DFT results

When the (121) surface of TiAlLaBaO₆ in Pmmm is calculated with r2SCAN meta-GGA, the specific surface energy is 1.38 J m-2.